Simulation summary

## Ruddlesden-Popper Ca4Zr3O10, (001) film at +2% biaxial strain, space group Pc
PBEsol results
remark: not checked against measurements; the Ruddlesden-Popper cell can't hold tilts that may lower it
strain energy relative to the stress-free cell: 190.8 meV per formula unit
mean in-plane stress (positive if tensile): 4.5 GPa